When the band of the antisymmetric Mo-O stretch of O bonded to Mo (one mode per cell) at the reacting site after the step N-H* + MoO2Cl2 → N-MoO2Cl* + HCl on Si(100)-(2×1) surface made up of H–Si–Si–NH2 dimers with all NH2 groups on one side of the row (cell area 1.2 nm²) is calculated with r²SCAN+rVV10 (remark: the product may have lower forms), the harmonic vibrational frequency is 960 cm⁻¹ and the harmonic frequency of the deuterated isotopologue (D replacing H) is 973 cm⁻¹.
When MoO2Br2 adsorbed on a full inhibitor layer of acetic acid (bound by AcOH + OH* → C2H3O2* + H2O; 3.4 per nm²), less one molecule per cell, on OH-terminated amorphous SiO2 (4.1 OH nm⁻²) (1.45 nm² supercell) is calculated with optB88-vdW//r²SCAN+rVV10 (remark: not checked against measurements; one patch of a glass that a learned potential made; the slab has a lower form), the ΔE_ads for the molecularly adsorbed state (negative = stable) is -0.85 eV.
When the molybdenum cobalt boride Mo2CoB2 (#71) (structure optimized with r2SCAN, axes chosen so that c > b > a) is calculated with LAK, the v_F (Fermi-surface average) is 3.85 ×10⁵ m/s.
When an O atom (bonded to 1 In, 1 Ga and 1 Zn at 1.86 to 2.13 Å) in a-InGaZnO4 (defect-free, melt-quenched sample 8) is calculated with r²SCAN with semicore states (remark: such values missed their lab check; a learned potential made the glass), the oxygen-17 quadrupolar coupling C_Q is -4.23 MHz.
We ran ωB97M-V/SMD//B3LYP-D4 with no outer waters on the triply charged cation [In(C2H3N3)2(H2O)4]³⁺ in water (octahedral, singlet, ligand bound by 2 ring N, protonated at ring N ×2; ligand, in any protonation state: 1,2,4-triazole) and found that its IAO charge on In is 1.63 e, its mean intrinsic atomic orbital charge per 1,2,4-triazole ligand is 0.35 e, its mean q_IAO per H₂O ligand is 0.17 e and its net atomic charge of the most positive H from IAO population analysis is 0.447 e.
When the molybdenum boride Mo3B2 (#127) ((111)-oriented single crystal, current in the (111) plane at 90° to [10-1], completely diffuse boundary scattering at the surfaces) is calculated with r²SCAN + a Boltzmann size-effect model (remark: not checked against measurements; its bulk resistivity comes from a calculation that missed its lab check), the square-wire resistivity at 295 K and 5 nm linewidth is 36.0 micro-ohm cm, the square-wire resistivity at 295 K and 10 nm linewidth is 27.8 micro-ohm cm and the square-wire resistivity at 295 K and 20 nm linewidth is 23.8 micro-ohm cm.
We ran ωB97X-D3(BJ) on gaseous ZrCpBr⁺ (doublet, cation of: bromo(cyclopentadienyl)zirconium) and found that its ZPE is 2.315 eV.
We ran LC-ωPBE-D3(BJ)/SMD//B3LYP-D4 on HF2⁻-induced Si–O scission of Si(NH2)2(OH)-OSiH3 (SiON cluster model) in water (3 additional explicit water molecules, 1 M etchant, associative mechanism) (remark: this method missed its lab check) and found that its Gibbs energy change ΔG for forming the prereaction complex from the separated reactants at 25 °C is 17.1 kJ/mol, its relative Gibbs energy of TS1 (Si-F formation, 25 °C, separated reactants taken as zero) is 37.9 kJ/mol, its Gibbs free energy of the first intermediate (adduct) relative to the separated reactants at 25 °C is -28.8 kJ/mol, its Gibbs free energy of TS2 (Si–O bond formation) relative to the separated reactants at 25 °C is 46.2 kJ/mol, its G(INT2, adduct) − G(separated reactants) at 25 °C is 27.1 kJ/mol and its free energy of the third transition state (2 hydrogen transfers) relative to the isolated reactants at 25 °C is 26.8 kJ/mol.
When a SrTiO3-based perovskite alloy with 1 La on the Sr sublattice and 1 Al on the Ti sublattice per 4 formula units (lowest arrangement found, (111) film at +2% biaxial strain, space group P1, pseudocubic axes a ≤ b ≤ c) is calculated with DFT-PBEsol (remark: not checked against measurements; for one orientation of the dopants), the cell length a is 3.888 Å, the b is 3.895 Å, the cell parameter along the c axis is 3.905 Å, the V/f.u. is 59.09 Å^3, the average bond angle at anions shared by neighboring octahedra is 168.5 ° and the maximum deviation of the cell angles from 90° is 1.3 °.
We ran ωB97M-V//r²SCAN+rVV10 on the etch reaction LiF(s) + HCOOH(g) → Li(HCOO)(g) + HF(g) of bulk LiF (Fm-3m) (remark: only r2SCAN+rVV10 has a lab check's verdict) and found that its ΔE_rxn per atom removed (overall reaction) is 2.51 eV.
We ran ωB97M-V/SMD//B3LYP-D4 on aqueous-phase Si–N bond scission via acidic hydrolysis with H3O⁺ at the SiF2-NH site of a SiF2NH(SiH2NH)2 ring cluster representing silicon nitride (3 additional explicit water molecules, 1 M etchant, associative mechanism) (remark: this method missed its lab check) and found that its electronic energy of INT3 (adduct) relative to the separated reactants is -63.5 kJ/mol, its electronic energy of INT4 (adduct) relative to the separated reactants is -61.3 kJ/mol, its electronic energy of the 4th TS (H is transferred) minus the sum of the electronic energies of the isolated reactants is -46.2 kJ/mol, its ΔE_el(INT5, adduct) vs. separated reactants is -68.3 kJ/mol, its electronic energy of the fifth transition state relative to the separated reactants (Si-O forms) is -55.2 kJ/mol and its electronic energy of the sixth intermediate relative to the separated reactants (adduct) is -114.4 kJ/mol.
When the reaction SiMe3(NMe2) → SiMe3* + NMe2* (SiMe3(NMe2) = (dimethylamino)trimethylsilane) on bare a-Al2O3 (1.11 nm² supercell) is calculated with HSE06-D3(BJ)//r²SCAN+rVV10 (remark: r2SCAN+rVV10 missed its lab check on barriers; one patch of a glass that a learned potential made), the transition-state energy relative to the adsorbed state is 0.35 eV and the transition-state energy relative to the separated reactants is -1.63 eV.
We ran DFT-HSE06 on a Si dangling bond (backed by three Si, a centre of the Pb family) with added Cl near the interface of SiO2/Si(001) interface (model 3) (z = 0.9 Å into Si, with z = 0 at interface 1) (remark: one site in one model; the site was built around H, so may be tight; a lower structure may be missing; not checked against measurements) and found that its detachment energy of chlorine as a free atom, with the charge state staying at 0 is 3.82 eV, its binding energy referenced to a single Cl atom in vacuum (p-type limit with E_F at the Si VBM, positive for exothermic binding) is 3.82 eV, its binding energy E_b with respect to a free Cl atom (E_F at Si mid-gap, E_b > 0 if bound) is 3.82 eV and its binding energy E_b with respect to a free Cl atom (E_F at the Si CBM, E_b > 0 if bound) is 3.54 eV.
When N on O's site in cubic SrTiO3 (Pm-3m) (with the pure elements as reservoirs) is calculated with DFT-HSE06 (remark: not checked against measurements), the formation energy ΔE_f with the Fermi level at the center of the bandgap is 5.00 eV, the lowest-formation-energy charge state at midgap is -1 e, the energy of formation for net charge +3 with the electron chemical potential at the VBM is 0.59 eV, the energy of formation for net charge +2 with the electron chemical potential at the VBM is 1.72 eV and the energy of formation for net charge -1 with the electron chemical potential at the VBM is 6.67 eV.
When the aqueous cleavage of the Ge-Si bond of GeF3-SiH3 (a cluster model of SiGe) by HF (3 further explicit waters, etchant at 1 mol/L, associative path) is calculated with B3LYP-D4/C-PCM (remark: this method missed its lab check; ωB97M-V's barriers for Ge and SiGe are far above those from measured etch rates), the increase in Gibbs energy at 25 °C across the pair of points setting the barrier in ωB97M-V is 203.0 kJ/mol.
We ran r²SCAN+rVV10 with HSE06 band edges on Ta_Bi in BiSbTe3 (#10) (ordered alloy, chemical potentials referenced to the elemental phases) (remark: an unsure finite-size correction; not checked against measurements) and found that its formation energy ΔE_f with the Fermi level at the center of the bandgap is 0.47 eV and its lowest-formation-energy charge state at midgap is 2 e.
When a freestanding HfO2 membrane with (211) faces and 5 cation layers, derived from the antipolar orthorhombic Pbca polymorph (indices based on a 10.0 × 5.2 × 5.0 Å unit cell, +1.5% in-plane biaxial strain, no adsorbates) is calculated with one-shot HSE06 on r²SCAN+rVV10 orbitals and geometries (remark: not checked against measurements; the k-mesh can miss a band edge), the ionisation energy (mean of both faces) is 7.71 eV, the mean electron affinity of the two faces is 2.18 eV and the theoretical band gap E_g (counting any surface states) is 5.53 eV.
We ran DFT-HSE06 on missing O atom near the interface of amorphous ZrO2 with amorphous SiO2 (1.5 Å into the amorphous SiO2 from interface 1, total charge +1, reaction: H in the O vacancy → the vacancy + H on a nearby anion) (remark: one path at one site in one model; may include a change elsewhere in the stack; not checked against measurements) and found that its activation barrier in the forward direction is 2.52 eV, its reverse energy barrier is 0.46 eV and its E_FS − E_IS is 2.06 eV.
We ran a collision-limit estimate on PBE0-D3(BJ) on the gas-phase reaction Hf(OMe)4(SMe2) → Hf(OMe)4 + Me2S (remark: not checked against measurements; at the collision or kT/h limit) and found that its log10 of an upper bound on the high-pressure rate constant in s⁻¹ at 200 °C is 13.0.
We ran r²SCAN+rVV10 on initially unpassivated copper (110) surface with oxygen adsorbed to an areal density of 5.6 atoms/nm² (0.72 nm² surface cell) (remark: a rebuilt layer, which a real surface needn't reach) and found that its number of broken back bonds per cell is 12.
We ran DFT-r2SCAN on a C dangling bond (backed by three C, a C on a Si site of the top layer) with added OH near the interface of SiO2 on the polar faces of 4H-SiC (model 4) (1.1 Å into the 4H-SiC from interface 1, the Si face, (0001), of 4H-SiC against SiO2) (remark: one site in one model; the site was built around H, so may be tight; a lower structure may be missing; not checked against measurements) and found that its binding energy with respect to a gas-phase OH radical, positive when bound, with charge q = 0 before and after is 3.76 eV, its binding energy (positive if bound) relative to a free OH radical (Fermi level at the VBM of 4H-SiC) is 2.71 eV, its binding energy (positive if bound) relative to a free OH radical (Fermi level at mid-gap of 4H-SiC) is 3.76 eV and its binding energy (positive if bound) relative to a free OH radical (Fermi level at the CBM of 4H-SiC) is 3.76 eV.
We ran r²SCAN+rVV10 on the band of the rock of CH3 bonded to Si (mixed with the antisymmetric Si-C stretch of CH3 bonded to Si; the 3rd highest in wavenumber of 3 such; one mode per cell) at the reacting site after the step N-H* + SiMe2(NMe2)2 → N-SiMe2(NMe2)* + HNMe2 on β-Si3N4(0001) with NH2 and NH coverages of 6.0 and 6.0 nm⁻² (cell area 1.5 nm²) (remark: the product may have lower forms) and found that its relative weight of the specified vibration in the band is 53 %.
When the metal atom (of those within 4 Å) whose 1s level changes most at interstitial H (charge +1) in amorphous multicomponent oxide with In, Ga and Zn cations in a mole ratio of 1:3:6 is calculated with HSE06 on r²SCAN geometries (remark: such values missed their lab check; a learned potential made the glass; some sites aren't minima in HSE06; some sites include a lasting rearrangement of the glass), the magnitude of the ⁶⁷Zn quadrupole coupling constant C_Q, averaged over 10 sites where the metal is Zn is 32.0 MHz, the lowest absolute value of C_Q(⁶⁷Zn) across 10 Zn-occupied sites is 2.8 MHz, the largest absolute ⁶⁷Zn quadrupole coupling constant C_Q among 10 sites occupied by Zn is 55.6 MHz, the 1σ dispersion in the magnitude of C_Q (e²qQ/h) for ⁶⁷Zn over 10 zinc sites is 18.4 MHz, the size of the quadrupole coupling C_Q of ⁶⁷Zn (mean over the 3 sites where it's bonded to 3 O) is 55.0 MHz and the size of the quadrupole coupling C_Q of ⁶⁷Zn (mean over the 5 sites where it's bonded to 4 O) is 26.8 MHz.
We ran r²SCAN+rVV10 on HfCl4 adsorbed on a full inhibitor layer of thiophene (bound by thiophene → C4H4S*; 2.7 per nm²), less one molecule per cell, on W(110) (clean surface) (1.48 nm² supercell) (remark: not checked against measurements) and found that its ΔE_ads for the molecularly adsorbed state (negative = stable) is -2.65 eV.